Computed values

## acetic acid adsorbed on bare rutile SnO2(110), coverage 0.78 per nm², intact
r2SCAN+rVV10 results
remark: depends on the slab's thickness; at best metastable, as a reacted form is lower in r2SCAN+rVV10
adsorption energy (negative if bound): -1.58 eV

## a-Al2O3 slab with 7.2 surface OH per nm², MoF6 adsorbed on a full inhibitor layer of (dimethylamino)trimethylsilane (bound by SiMe3(NMe2) + H* → SiC3H9* + C2H7N; 2.7 per nm²), less one molecule per cell,, 1.11 nm² supercell
optB88-vdW//r2SCAN+rVV10 results
remark: not checked against measurements; one patch of a glass that a learned potential made; the slab has a lower form
molecular adsorption energy (negative if bound): -0.96 eV

## bare W(110), reaction MoOCl4 → MoOCl3* + Cl* at a full inhibitor layer of aniline (bound by aniline → C6H6N* + ½ H2; 2.0 per nm²), less one molecule per cell,, 1.48 nm² cell, gas at 10 Pa
transition-state theory on optB88-vdW//r2SCAN+rVV10 results
remark: not checked against measurements; with estimated vibrations
log10 of the rate constant of the reaction from the adsorbed state in s⁻¹ (400 °C): 11.7

## freestanding (101)-oriented Hf0.5Zr0.5O2 thin film 8 cation layers thick, cut from the ferroelectric orthorhombic Pca2_1 phase, polar c axis, alternating Hf/Zr planes, 2 × (O → 2 F) per 37 Å² surface cell on each side
LDA on r2SCAN+rVV10 geometries results
remark: not checked against measurements; includes the effect of the field from its faces' net charge; it may have no barrier to the lower form; only metastable
excess energy per surface area (mean of both faces, relative to the crystal and free HF and H2O at 0 K): -0.246 J/m²
energy relative to the bulk monoclinic (P21/c) phase and free HF and H2O at 0 K: -27.2 meV per cation
energy change from the bare film (per O replaced by 2 F, taking up HF and giving off H2O, negative if favorable): -2.643 eV

## cubic La2O3, Ge_La, 8a site, 6-fold coordinated by O, average neighbour distance 2.45 Å, with elemental reservoirs
r2SCAN with HSE06 band edges results
remark: not checked against measurements
formation energy with Fermi level in mid gap: 6.08 eV
most stable charge with Fermi level in mid gap: 1 e

## Ru(cyclo[CCHCHCHCHCH]) adsorbed on Al-terminated RuAl(100)
rev-vdW-DF2 results
remark: this method missed its lab check
formation energy (against Ru(s), CH4(g) and H2(g)): 6.80 eV

## cubic Ag in Fm-3m, free-standing wire, 1.06 nm across and running along [100],, periodic cell of 21 atoms, current parallel to the wire, at 300 K
r2SCAN meta-GGA results
remark: not checked against measurements
ballistic conductance: 9.89 G₀
ballistic conductance per cross-sectional area: 0.866 ×10¹⁵ S/m²
ratio to the bulk's ballistic conductance per area: 1.01
ratio to the bulk's conductivity (at the same constant relaxation time): 0.795

## a-Al2O3 on a-InGaZnO4, model's 4 O atoms bonded to three In in the amorphous InGaZnO4 in a stack
PBEsol on HSE06 geometries results
remark: atoms' shifts narrowly missed their lab check; one small model of the interface
mean initial-state O 1s binding-energy shift (relative to the mean line inside the amorphous InGaZnO4): -0.26 eV
lowest initial-state O 1s binding-energy shift (relative to the mean line inside the amorphous InGaZnO4): -0.45 eV
highest initial-state O 1s binding-energy shift (relative to the mean line inside the amorphous InGaZnO4): -0.08 eV

## gas-phase reaction Zr(OiPr)4 + NH3 → Zr(NH2)(OiPr)3 + iPrOH
transition-state theory on r2SCAN-D4//PBE0-D3(BJ) results
remark: not checked against measurements; the saddle lies below the separated products; the barrier from the reactants' complex may be much higher
log10 of the rate per molecule in s⁻¹ under 100 Pa of the co-reactant (200 °C): -2.8
log10 of the rate per molecule in s⁻¹ under 100 Pa of the co-reactant (300 °C): -2.1
log10 of the rate per molecule in s⁻¹ under 100 Pa of the co-reactant (400 °C): -1.7

## P on Se's site in free-standing monolayer MoSSe (Janus 2H)
HSE06 hybrid DFT results
remark: such values missed their lab check
transition level above valence band (0/-1): 0.64 eV
transition level below conduction band (0/-1): 1.46 eV
transition level relative to the vacuum level (0/-1): -5.43 eV

## a-SiO2 surface (4.1 OH·nm⁻²) after conversion of Mo(CO)6 to Mo(CO)5* with CO evolution, H2 adsorbed, 1.45 nm² supercell
HSE06-D3(BJ)//r2SCAN+rVV10 results
remark: not checked against measurements; one patch of a glass that a learned potential made; the slab has a lower form
molecular adsorption energy (negative if bound): -0.10 eV

## gas-phase MoO2F2···AlH3 adduct formed prior to ligand exchange to MoH(O)2F and AlH2F, S = 0
r2SCAN-D4//ωB97X-D3(BJ) results
remark: not checked against measurements
enthalpy at 298 K relative to the separated reactants: -134.5 kJ/mol

## near-surface H diffusion into the Al-terminated Al3Ti(110) slab, 1.4 H/nm², most stable site at depth ≤ 2.15 Å → most stable site at 2.15–4.3 Å depth
rev-vdW-DF2 results
remark: not checked against measurements
overall barrier (without zero-point energy): 0.19 eV
zero-point correction to the barrier: 0 eV
rate prefactor (300 °C): 7.8e+12 s⁻¹

## gaseous Se(SiMe3)⁺, cation of: (trimethylsilyl)selenium
ωB97M-V//ωB97X-D3(BJ) results
ground-state spin multiplicity: 3

## splitting of Fe(CO)3(NH3)⁺ in vacuum into neutral Fe(CO)3 and the NH3 cation
ωB97M-V//ωB97X-D3(BJ) results
remark: not checked against measurements; a ground state's spin is unsure
dissociation energy at 0 K: 5.25 eV

## amorphous In-Ga-Zn oxide (In:Ga:Zn = 2:1:2), O atom (neighbours Zn at 1.91 Å (which has 4 O), Zn at 1.99 Å (3 O), In at 2.10 Å (6 O), Zn at 2.13 Å (5 O); 2.97 Å from the defect) at interstitial H (charge -1; as H on metal; nearest metals Zn at 1.6 Å, Zn at 1.7 Å, Ga at 2.8 Å, Zn at 3.3 Å and Ga at 3.3 Å)
r2SCAN meta-GGA results
remark: not checked against measurements; a learned potential made the glass; usually not the lowest form at this charge; without the cell's charged background, about 0.2 eV higher per unit of positive charge; with the core hole its sign may differ
initial-state O 1s binding-energy shift (relative to its element's mean in the defect-free film): 0.08 eV
initial-state O 1s binding-energy shift (relative to the same atom without the defect): 0.21 eV

## a-InGaZnO (In:Ga:Zn = 1:1:2), Zn atom (bonded to 4 O; 3.28 Å from the defect) at an O vacancy (charge 0; the missing O was bonded to 2 In and 2 Zn; nearest metals Zn at 1.7 Å, In at 2.2 Å, In at 2.6 Å, Zn at 3.0 Å and Ga at 3.1 Å)
r2SCAN meta-GGA results
remark: not checked against measurements; a learned potential made the glass; with the core hole its sign may differ
initial-state Zn 1s binding-energy shift (relative to its element's mean in the defect-free film): 0.46 eV
initial-state Zn 1s binding-energy shift (relative to the same atom without the defect): 0.41 eV

## amorphous Ga-Zn-O with Ga:Zn = 1:1, O atom (bonded to 1 Ga and 3 Zn at 1.86 to 2.19 Å), no defects, quench #2
r2SCAN with semicore states results
remark: such values missed their lab check; a learned potential made the glass
quadrupole coupling C_Q of ¹⁷O: 2.86 MHz

## gas-phase reaction Al(N(CH3)2)2(iPr-amd) → Al(N(CH3)2)(iPr-amd) + N(CH3)2, iPr-amd: N,N'-diisopropylacetamidinate
r2SCAN+rVV10//PBE0-D3(BJ) results
remark: not checked against measurements
reaction enthalpy at 298 K: 364.4 kJ/mol

## gaseous TaO(NH2)2⁺, singlet, cation of: diamidooxotantalum
ωB97X-D3(BJ) results
zero-point energy: 1.504 eV
lowest harmonic wavenumber: 174 cm-1
highest harmonic wavenumber: 3617 cm-1

## HfF4(100), reaction Hf* + 4 F* + 2 PEt3(g) → Hf vacancy + HfF4(PEt3)2(g) at a top Hf atom (originally bonded to 6 F), 1.52 nm² cell
RPBE//r2SCAN+rVV10 results
remark: not checked against measurements
overall reaction energy per atom removed: 0.12 eV

## Pt in place of one Ta atom 1.2 Å below the Si-terminated TaSi2(10-12) surface
rev-vdW-DF2 results
remark: this method missed its lab check on pure metals
substitution energy (Pt taken from solid Pt, Ta returned to solid Ta): 0.17 eV
segregation energy (from the like site 4.2 Å deep, negative if this site is favored): -1.46 eV

## SiHCH3(ads) → SiCH3(ads) + H(ads) on Si-terminated IrSi(011) (axes b < a < c)
r2SCAN+rVV10//rev-vdW-DF2 results
remark: not checked against measurements
reaction energy (each species adsorbed separately): -0.06 eV

## wurtzite Al0.67Sc0.33N with Gd on 2.08% of the cation sites, stress-free, one quasi-random Al31Sc16GdN48 cell, uniform polarization reversal through the layered hexagonal structure
DFT-LDA results
spontaneous polarization (half the charge switched along c): 107.1 μC/cm²